DFT results

- m-ZrO2, Nb–vacancy complex (Nb_Zr–v_O), charge 0, spin 1/2, on the O site with 4 Zr at a mean 2.21 Å, about C1 symmetry, nucleus: Zr with 6 O at 2.03 to 2.31 Å, 3.35 Å from the atom with the most spin: HSE06 (remark: not checked against measurements) quadrupole coupling eQVzz/h of ⁹¹Zr -29.0 MHz, field-gradient asymmetry η 0.80
- ordered Hf0.5Zr0.5O2 (space group Pc), F–La complex (F_O–La_Hf), polar orthorhombic phase, Hf and Zr in alternate (001) planes, charge -1, spin 1/2, on the O site with 1 Hf and 2 Zr at a mean 2.11 Å, about C1 symmetry, nucleus: Zr with 7 O at 2.07 to 2.21 Å, 3.31 Å from the atom with the most spin: HSE06 (remark: not checked against measurements) quadrupole coupling eQVzz/h of ⁹¹Zr 12.2 MHz, field-gradient asymmetry η 0.68